compound; system; functional; remark; computed energy band gap [eV]
cobalt dichloride (CoCl2); 2D form; rev-vdW-DF2; doubtful: the gap is so narrow that the bands may be crossed or inverted; 0.12